Within rev-vdW-DF2, an ordered monolayer of the alkyne C6H10 (R-C≡CH → RCC* + ½ H2, R = butyl) on (100) face of bare copper (areal density 5.26 nm⁻², 2-molecule supercell) (remark: this kind of calculation missed its lab check) is found to have a SAM thickness (uncoated surface's top atom to molecules' top atom, H atoms excluded) of 6.8 Å. Within rev-vdW-DF2, an ordered monolayer of the alcohol C8H18O (R-OH → RO* + H*, R = octyl, H* on a surface anion) on bare monoclinic HfO2(001) (2.53 molecules per nm², 2 per cell) (remark: this kind of calculation missed its lab check) is found to have a SAM thickness (uncoated surface's top atom to molecules' top atom, H atoms excluded) of 5.9 Å. An ordered monolayer of the sulfonic acid C6H6O3S (R-SO3H → RSO3* + ½ H2, R = phenyl) on (110) face of bare tungsten (areal density 4.04 nm⁻², 2-molecule supercell) was studied in rev-vdW-DF2 (remark: this kind of calculation missed its lab check), where its SAM thickness (uncoated surface's top atom to molecules' top atom, H atoms excluded) equals 7.2 Å. An ordered monolayer of the phosphonic acid C4H11O3P (R-PO(OH)2 → RPO3H* + ½ H2, R = butyl) on bare Co(0001) (3.81 molecules per nm², 1 per cell) was studied in rev-vdW-DF2 (remark: this kind of calculation missed its lab check), where its SAM thickness (uncoated surface's top atom to molecules' top atom, H atoms excluded) equals 6.5 Å. Within rev-vdW-DF2, an ordered monolayer of the phosphonic acid C11H25O3P (R-PO(OH)2 → RPO3H* + H*, R = undecyl, H* on a surface anion) on bare monoclinic ZrO2(-111) (4.51 molecules per nm², 2 per cell) (remark: this kind of calculation missed its lab check; a proton has passed between the heads, so the equation gives their average form) is found to have a SAM thickness (uncoated surface's top atom to molecules' top atom, H atoms excluded) of 13.3 Å. An ordered monolayer of the silanetriol C10H7F17O3Si (O-H* + R-Si(OH)3 → O-Si(OH)2R* + H2O, R = 1H,1H,2H,2H-perfluorodecyl) on hydroxylated α-Al2O3(0001), with 15.3 bridging OH per nm² (3.41 molecules per nm², 2 per cell) was studied in rev-vdW-DF2 (remark: this kind of calculation missed its lab check; the silanes aren't cross-linked), where its SAM thickness (uncoated surface's top atom to molecules' top atom, H atoms excluded) equals 13.7 Å. An ordered monolayer of the phosphonic acid C4H11O3P (R-PO(OH)2 → RPO3H* + ½ H2, R = butyl) on bare TiN(100) (3.2 molecules per nm², 2 per cell) was studied in rev-vdW-DF2 (remark: this kind of calculation missed its lab check), where its SAM thickness (uncoated surface's top atom to molecules' top atom, H atoms excluded) equals 5.8 Å. An ordered monolayer of the thiol C12H26S (R-SH → RS* + ½ H2, R = dodecyl) on (111) face of bare rhodium (areal density 4.6 nm⁻², 2-molecule supercell) was studied in rev-vdW-DF2 (remark: this kind of calculation missed its lab check), where its SAM thickness (uncoated surface's top atom to molecules' top atom, H atoms excluded) equals 14.2 Å. Within rev-vdW-DF2, an ordered monolayer of the carboxylic acid C5H10O2 (R-COOH → RCOO* + H*, R = butyl, H* on a surface anion) on pristine (001) facet of monoclinic-phase WO3 (areal density 3.69 nm⁻², 2-molecule supercell) (remark: this kind of calculation missed its lab check; protons moved, so the layer isn't quite the equation's product) is found to have a SAM thickness (uncoated surface's top atom to molecules' top atom, H atoms excluded) of 4.4 Å. Within rev-vdW-DF2, an ordered monolayer of the carboxylic acid C13H26O2 (R-COOH → RCOO* + ½ H2, R = dodecyl) on (0001) face of bare ruthenium (areal density 5.29 nm⁻², 1-molecule supercell) (remark: this kind of calculation missed its lab check) is found to have a SAM thickness (uncoated surface's top atom to molecules' top atom, H atoms excluded) of 18.0 Å. An ordered monolayer of the thiol C10H5F17S (R-SH → RS* + H*, R = 1H,1H,2H,2H-perfluorodecyl, H* on a surface anion) on pristine (101) face of TiO2 in the anatase structure (areal density 2.58 nm⁻², 1-molecule supercell) was studied in rev-vdW-DF2 (remark: this kind of calculation missed its lab check; protons moved, so the layer isn't quite the equation's product), where its SAM thickness (uncoated surface's top atom to molecules' top atom, H atoms excluded) equals 10.9 Å. Within rev-vdW-DF2, an ordered monolayer of the alkyne C10H18 (Si-H* + R-C≡CH → Si-CH=CHR*, R = octyl) on Si(100)-(2×1):H with one H per dimer Si (areal density 3.38 nm⁻², 2-molecule supercell) (remark: this kind of calculation missed its lab check) is found to have a SAM thickness (uncoated surface's top atom to molecules' top atom, H atoms excluded) of 8.7 Å.